compound  space group  method  enthalpy of formation [eV atom⁻¹]
LaRuGeSi$_{2}$  I4mm  DFT-r2SCAN  -0.72
K$_{4}$Y$_{3}$ThS$_{8}$  R-3m  r²SCAN+rVV10  -2.13
PbReO$_{4}$Cl  C2/m  r²SCAN+rVV10  -1.65
Pt$_{2}$Ag$_{13}$  P-1  DFT-r2SCAN  -0.02
ZnFe(CO$_{3}$)$_{2}$  P-1  r²SCAN+U  -1.64
SrYb$_{2}$SbBr$_{3}$  P4/mmm  r²SCAN+rVV10  -1.86
Tl$_{2}$PbCeSe$_{4}$  P2/m  r²SCAN+rVV10  -1.05
C$_{5}$H$_{4}$ClN$_{2}$O$_{2}$Rh  P2$_{1}$/c  r²SCAN+rVV10  -0.33